Simulation summary

When the band of the O-H stretch of weakly hydrogen-bonded OH bonded to Si (2 modes per cell) at the reacting site after the step In-O-H* + HfCl4 → In-O-HfCl3* + HCl (earlier: InMe3 binds at O-H and loses Me as CH4, then H2O replaces the grafted group's Me with OH, releasing CH4 (twice)) on (101) surface of α-cristobalite SiO2 with 4.9 Q³ silanols/nm² (1.6 nm² surface cell) is calculated with r2SCAN+rVV10 (remark: the product may have lower forms), the ⟨d⟩ of the stretching bonds is 0.964 Å, the Cartesian interatomic force constant along the bond is 48.6 eV/Å² and the r(H···Cl/O) hydrogen bond is 2.51 Å.